DFT-r2SCAN predicts that monoclinic C6CrMo2NbW2 in Cm, No. 8 (ε_biax = -3.6% in the (001) plane, all other strains zero) (remark: doubtful) has an energy relative to the unstrained cell of 80.99 meV/atom.